Computed values

When the (11-20) surface of LiBaBi (P63/mmc, No. 194) (thickness t = 12.4 Å) is calculated with vdW-DF-cx, the surface energy γ is 0.83 J/m2.
When copper at the chromium position (CuCr) in CrSnO2 (P63/mmc, No. 194) (1/8 substitution) is calculated with HSE06 (remark: doubtful), the largest atomic spin magnetic moment is 2.919 μ_B.
When sodium at the potassium position (NaK) in NaCl-type KBr (1/16 substitution) is calculated with HSE06, the cell parameter a is 6.633 Å, the average distance from the impurity site to the 6 nearest atoms is 3.177 Å and the atomic volume change ΔΩ/Ω_0 is -1.678 %.
We ran LDA on Ni3PtS4 (Fmmm, No. 69) and found that its density of states N(E) averaged over approximately E_F ± 0.4 eV is 0.559 states/eV per atom.
When the (100) surface of Zr2Pt2Ga (C2/c) (13.3 Å film) is calculated with PBEsol, the density of states N(E) averaged over approximately E_F ± 0.2 eV is 0.783 states/eV per atom.
When the (11-20) surface of CuAlF6 (R-3, No. 148) (thickness t = 9.7 Å) is calculated with r2SCAN, the ionization potential (IP) is 10.37 eV.
When Zn substituting for Al in InGaAl2P4 (I-42m) (1 in 16) is calculated with PET-MAD-S 1.6 (machine-learned potential), the energy of substitution is 0.90 eV.
We ran HSE06 on nickel at the platinum position (NiPt) in BaMgPt2In (I-4m2, No. 119) (dopant: Ni, 25%) and found that its density of states N(E) averaged over approximately E_F ± 0.4 eV is 0.426 states/eV per atom.
When the (110) surface of In2AlAs3 (Cmc21) (4.1 Å film) is calculated with r2SCAN, the CBM depth below vacuum is 3.36 eV.
We ran HSE06 on a neutral zinc-on-tellurium antisite (ZnTe) in Zn4Se3Te (Amm2, No. 38) (vs. pure elements, 32 atoms/cell) (remark: doubtful: it includes the strain energy of another functional's geometry) and found that its energy of formation is 4.16 eV.
When tantalum at the titanium position (TaTi) (12-fold site) in Ti6Ga2C (P4/mmm, No. 123) (1/24 substitution) is calculated with r2SCAN, the cell parameter a is 4.129 Å, the c-axis length is 7.982 Å, the average distance from the impurity site to the 12 nearest atoms is 2.862 Å and the atomic volume change ΔΩ/Ω_0 is 0.144 %.
We ran r²SCAN+rVV10 on the (110) surface of K2NiO2 (I4/mmm, No. 139) (thickness t = 11.1 Å) and found that its surface energy γ is 0.32 J/m2.
We ran r2SCAN on the neutral boron interstitial (B_{i}) in La2Pd6Zn (P-3m1, No. 164) (supercell size: 27 atoms) and found that its density of states N(E) averaged over approximately E_F ± 0.4 eV is 0.303 states/eV per atom.
When zirconium at the scandium position (ZrSc) (site 3 of 3) in YSc3Cu4 (P4/mmm, No. 123) (1/12 substitution) is calculated with r²SCAN+SOC, the energy of substitution is 0.27 eV.
We ran PBEsol on the (100) surface of MoFePtNi (I-4m2, No. 119) (thickness t = 3.6 Å) and found that its work function Φ is 4.90 eV.
When a neutral vacancy on the potassium sublattice (VK) in K2FeC4O4 (Fddd, No. 70) (supercell size: 44 atoms) is calculated with r²SCAN+rVV10, the net magnetic moment of the simulation cell (spin only) is 1 μ_B and the largest atomic spin magnetic moment is 0.490 μ_B.